Calculated properties

With DFT-PBEsol, we obtain for a neutral O monovacancy (next to 2 Al and 2 Co) in Co$_3$Al$_2$GeO$_8$ (Imm2) (28-atom cell) a mean outward shift of the defect site's first shell of neighbours of -0.080 Å and a largest shift of a host atom of 0.281 Å.
Calculations on a neutral B monovacancy in TaTiB$_4$ (P6/mmm) (24-atom cell) with DFT-PBEsol yield a mean outward shift of the defect site's first shell of neighbours of -0.011 Å and a largest shift of a host atom of 0.029 Å.